Calculated properties

| Formula | Symmetry | System | Theory | Remark | Result |
|---|---|---|---|---|---|
| polar orthorhombic HfO2 | Pca2_1 | (Sr_Hf–Sr_Hf) defect complex, lowest formation energy configuration for each q | HSE06 | not checked against measurements | trace of the relaxation volume tensor for q = -2, E_F at the VBM 29.5 Å3; relaxation volume in charge state -2 with the Fermi level at the conduction band minimum 26.7 Å3; strain derivative of the defect formation energy, dE_f/dε, for biaxial tension in the (001) plane, q = -2, E_F at the VBM -506 meV/%; strain derivative of the defect formation energy under uniaxial tension along [100], charge state -2, Fermi level at the VBM -76 meV/% |
| 4H-SiC | P6_3mc | (P_Si–Al_Si) defect complex, lowest formation energy configuration for each q | HSE06 | not checked against measurements | relaxation volume of the defect with charge 0 0.8 Å3; formation energy sensitivity to equibiaxial tensile strain in the (001) plane for the defect with charge 0, ∂E_form/∂ε -30 meV/%; dE_f/dε for uniaxial stress ∥ [100] (ε > 0 in tension, q = 0, min. over orientations) -19 meV/%; maximum ∂E_form/∂ε over orientations, uniaxial tension along [100] with lateral relaxation, charge state 0 -8 meV/% |